First-principles data

Compound; Symmetry; Method; Cell volume per atom [Å3/atom]
intermetallic Ce7Rh3; P6_3mc, #186; r2SCAN meta-GGA; 26.9